Computed values

| Compound | Space group | Case | Theory | C44 [GPa] | ν (Hill average) | Longitudinal sound speed in the polycrystalline material [km s⁻¹] | Transverse elastic wave velocity in the polycrystal [km s⁻¹] | Debye temperature derived from elastic moduli [K] |
|---|---|---|---|---|---|---|---|---|
| Li3Pb | Fm-3m | on the lattice of Li3Ga | PBE+D3 | 46.70 | 0.272 | 3.792 | 2.123 | 282.8 |